BaCa₂F₆ (space group P3̄m1) | HSE06@PBE | computed smallest valence-to-conduction band gap at the same k-point: 9.094 eV
Ca₃BN₃ (space group P4/mmm), Si(N) defect (next to 1 B), 1-in-12 replacement | DFT (LDA) | substitution energy E_sub: 5.1 eV
Si₄GeC₃ (space group P4̄3m) | SCAN (remark: doubtful) | D(E) averaged from about 0.4 eV below to about 0.4 eV above E_F: 0.092 states/eV per atom
Ga₂AsSb (space group Pmm2), Sn(As) defect (site 3 of 3), dopant: Sn, 8.33% | DFT-r2SCAN | cell parameter a: 4.175 Å | b-axis lattice constant: 4.188 Å | cell length c: 17.81 Å | avg. dopant–NN distance (4 neighbors): 2.608 Å | change in average atomic volume: 0.944 %
WMoSe₄ (space group Pmma) | r2SCAN+rVV10 | hole effective mass m_h* harmonically averaged over directions: 0.903 mₑ
romarchite (tin monoxide), sheet, 3-layer-thick film | DFT (LDA) | E_vac − E_CBM: 3.9 eV [experiment: SnO (P4/nmm): electron affinity 3.8 eV (printed film about 4 nm thick, UPS)]
Ga₂PAs (space group P3m1) | DFT-PBE | cell parameter a: 3.964 Å | cell length c: 6.535 Å
YSc₂In₂N₅ (space group C2/m), (100) facet, 19.0 Å thick film | DFT-PBE | surface energy: 2.0 J/m^2
Nb₂SSe₃ (space group P3m1), Bᵢ⁰ defect, 24-atom supercell, elemental reference states | DFT (LDA) (remark: doubtful: it includes the strain energy of another functional's geometry) | E_f: 0.3 eV
molybdenum dibromide dioxide, Cl(O) defect (site 2 of 2) in a sheet, dopant: Cl, 25% | HSEsol | E_vac − E_VBM: 6.7 eV
FeCoPd₂ (space group Pmmm), (110) facet, 8.8 Å thick film | DFT-PBE | mean nearest-neighbor separation: 2.542 Å | film thickness measured between the outermost atomic centers: 6.636 Å | minimum atomic pair distance r_min: 2.420 Å
Bi₄Sb₄S₆Te₃Se₃ (space group Pm) | HSE03 (remark: doubtful: it includes the strain energy of another functional's geometry) | mixing energy relative to Bi₂Sb₂S₃Se₃ and Bi₂Sb₂S₃Te₃ in the Cm structure: 9.194 meV per atom